{"compound": "ordered Ga0.375Al0.625P", "space_group": "Amm2", "system": "Si-on-Ga substitution (SiGa) (site 2 of 2), 1 in 6", "method": "DFT-LDA", "remark": "doubtful: it includes the strain energy of another functional's geometry", "substitutional energy [eV]": 1.2}
{"compound": "Pt2Ag3", "space_group": "R-3m", "system": "Cu-on-Ag substitution (CuAg) (next to 6 Ag and 6 Pt), 1 in 21", "method": "DFT (PBEsol)", "substitutional energy [eV]": 0.0}
{"compound": "ScCo2ZnGe2", "space_group": "P-3m1", "system": "Ga-on-Zn substitution (GaZn), 1 in 6", "method": "N12", "remark": "doubtful: it includes the strain energy of another functional's geometry", "substitutional energy [eV]": -0.3}
{"compound": "scheelite SrWO4", "space_group": "I41/a", "system": "Mn substituting for W, 1 in 8", "method": "r2SCAN meta-GGA", "substitutional energy [eV]": 4.5}